ScTh₂Te₄ (C2/m); r²SCAN+rVV10; fraction of incident solar radiation absorbed by a flat surface 64 %; plasmonic FOM (−Re ε/Im ε) at 633 nm 0.00; R(633 nm) 28 %; luminous transmittance in daylight (200 nm film) 1 %; ΔR between polarizations at 633 nm 5 points; plasma frequency anisotropy ωp,mid/ωp,max along the principal axes 0.88
PtGaAl (F4̄3m); r2SCAN; fraction of incident solar radiation absorbed by a flat surface 19 %; plasmonic FOM (−Re ε/Im ε) at 800 nm 3.35; R(800 nm) 91 %; luminous transmittance in daylight (10 nm film) 54 %
Li₂MgIr (P4̄3m); r2SCAN; fraction of incident solar radiation absorbed by a flat surface 34 %; plasmonic FOM (−Re ε/Im ε) at 633 nm 0.66; R(633 nm) 68 %; luminous transmittance in daylight (10 nm film) 27 %; ΔR between polarizations at 633 nm 0 points; plasma frequency anisotropy ωp,mid/ωp,max along the principal axes 1
ScZrTi₂Ni₂ (Pmc2₁); r2SCAN; fraction of incident solar radiation absorbed by a flat surface 44 %; plasmonic FOM (−Re ε/Im ε) at 633 nm 0.00; R(633 nm) 52 %; luminous transmittance in daylight (10 nm film) 24 %; ΔR between polarizations at 633 nm 6 points; mean interband contribution to Im ε between 800 and 2500 nm 39.5
LiTl3Bi (I4mm); r²SCAN+rVV10; fraction of incident solar radiation absorbed by a flat surface 25 %; plasmonic FOM (−Re ε/Im ε) at 532 nm 0.80; R(532 nm) 74 %; luminous transmittance in daylight (10 nm film) 16 %; ΔR between polarizations at 532 nm 2 points; plasma frequency anisotropy ωp,mid/ωp,max along the principal axes 1
Mg8SiTe (P4mm); r2SCAN; fraction of incident solar radiation absorbed by a flat surface 21 %; plasmonic FOM (−Re ε/Im ε) at 633 nm 1.36; R(633 nm) 80 %; luminous transmittance in daylight (10 nm film) 25 %; ΔR between polarizations at 633 nm 5 points
α-molybdenum diboride (P6/mmm); r2SCAN; fraction of incident solar radiation absorbed by a flat surface 22 %; plasmonic FOM (−Re ε/Im ε) at 450 nm 0.92; R(450 nm) 69 %; ΔR between polarizations at 450 nm 0 points
BaCu₂Sb₂ (I4/mmm); r²SCAN+rVV10; fraction of incident solar radiation absorbed by a flat surface 51 %; plasmonic FOM (−Re ε/Im ε) at 532 nm 0.00; R(532 nm) 50 %; luminous transmittance in daylight (10 nm film) 31 %; ΔR between polarizations at 532 nm 17 points
MgIrCuSn (F4̄3m); r²SCAN+rVV10; fraction of incident solar radiation absorbed by a flat surface 36 %; plasmonic FOM (−Re ε/Im ε) at 800 nm 2.02
NbCoB (Pnma); r2SCAN; fraction of incident solar radiation absorbed by a flat surface 42 %; plasmonic FOM (−Re ε/Im ε) at 250 nm 0.10; R(250 nm) 46 %; luminous transmittance in daylight (10 nm film) 18 %; ΔR between polarizations at 250 nm 7 points; plasma frequency anisotropy ωp,mid/ωp,max along the principal axes 0.90
RhAuAl4 (I41/amd); r2SCAN; fraction of incident solar radiation absorbed by a flat surface 22 %; plasmonic FOM (−Re ε/Im ε) at 633 nm 2.96; R(633 nm) 85 %; luminous transmittance in daylight (10 nm film) 56 %
K₂MoAs₂ (R3̄); r2SCAN; fraction of incident solar radiation absorbed by a flat surface 67 %; luminous transmittance in daylight (200 nm film) 1 %; plasma frequency anisotropy ωp,mid/ωp,max along the principal axes 0.29; R(555 nm) 32 %; plasmonic FOM (−Re ε/Im ε) at 555 nm 0.00; ΔR between polarizations at 555 nm 10 points